Task: estimate the PET-MAD-S 1.6 (machine-learned potential) result for tetragonal Au2CuAl [I-4m2, No. 119].
Answer: volume 15.2 A^3/atom